| Compound | Symmetry | Case | measured | Theory | Remark | Result |
|---|---|---|---|---|---|---|
| (110)-oriented V6RhCu surface | Pm-3 | - | - | r2SCAN meta-GGA | - | surface energy per unit area 3.1 J m-2 |
| (0001)-oriented TiGeO3 surface | R-3 | - | - | r2SCAN meta-GGA | - | ionization potential 5.7 eV |
| Sr2CaAs2 | Ibam | - | - | r2SCAN+rVV10 | - | formation energy -1.3 eV/atom |
| CdBeSe2 | Pna21 | (100) surface | - | r2SCAN meta-GGA | - | surface energy per unit area 0.4 J m-2 |
| InSb2Se3 | C2/m | - | - | HSE06 hybrid DFT | - | calculated energy band gap 0.5 eV |
| TiFeCoAl | F-43m | (210) surface, no spin | - | r2SCAN meta-GGA | - | surface energy per unit area 3.3 J m-2 |
| SrNb2O4 | Pbcm | - | - | r2SCANh | - | atomic volume 13 Å3/atom |
| HgP | R-3m | - | - | r2SCANh | - | calculated energy band gap 0.7 eV |
| Li4Ni3Mn5O16 | P2/m | - | - | HSE06 hybrid DFT | - | calculated Eg^dir 2.10 eV; calculated density 4.56 g/cc; formation energy with respect to competing phases 26 meV/atom |
| BaZr(PO4)2 | P-3m1 | - | - | r2SCAN meta-GGA | - | calculated density 3.83 g/cc; formation energy with respect to competing phases 7 meV/atom; cohesive energy per atom 6.16 eV/atom |
| ScInTe3 | Pnma | - | - | r2SCAN meta-GGA | - | compression modulus 16 GPa |
| SrGe(BO3)2 | R-3 | - | - | HSE06 hybrid DFT | - | calculated Eg^dir 6.84 eV |
| ordered NaAlTe1.5S0.5 | P1 | - | - | HSE06 hybrid DFT | - | calculated energy band gap 2.9 eV |
| (001)-oriented Ag2HgSiSe3S surface | Cm | - | - | r2SCAN meta-GGA | may be polar | surface energy per unit area 0.7 J m-2 |
| (121)-oriented AgCu2AsTe4 surface | I-4 | - | - | r2SCAN meta-GGA | - | surface energy per unit area 0.3 J m-2 |
| Th2C2As | C2/m | - | - | r2SCAN meta-GGA | - | compression modulus 114 GPa |
| Ca3PbS4 | R-3m | - | - | r2SCAN meta-GGA | - | ε∞ (r2SCAN) 5.66 |
| Sc2Ti3Ge4 | P21/c | - | - | r2SCAN meta-GGA | - | maximum magnetic moment on an individual atom 0.50 μ_B; saturation magnetisation μ_0M_s 0.12 T; abs((N_↑ − N_↓)/(N_↑ + N_↓)) at EF 1 %; ferromagnetic stabilization energy relative to the lowest competing magnetic order 5 meV per magnetic atom |
| Ti2SiN | P63/mmc | - | - | Meep, on r2SCAN | - | wire-grid PER at 365 nm 28.3 dB; transmission of the wire grid at 365 nm 66 % |
| Ba3GaO | Pm-3m | - | - | r2SCAN+rVV10, from the optical spectrum | - | free-carrier plasma energy 2.91 eV |
| Mg2ZnTe3 | Cmc21 | - | - | HSE06 hybrid DFT | - | calculated energy band gap 3.0 eV |
| strontium thiogallate | Cccm | - | - | phonons at Γ and the response to a field (r2SCAN) | - | static dielectric constant εs (AMSET input) 8.8; effective PO phonon energy ħω_PO 31 meV |
| GaS | R3m | - | GaS (hexagonal, P63/mmc): density = 3.75 g/cm³ | r2SCAN+D4 | - | calculated density 3.92 g/cc; formation energy with respect to competing phases -92 meV/atom |
| (015)-oriented Tc4FeAl5 surface | Pmmm | - | - | r2SCAN meta-GGA | - | surface energy per unit area 1.8 J m-2 |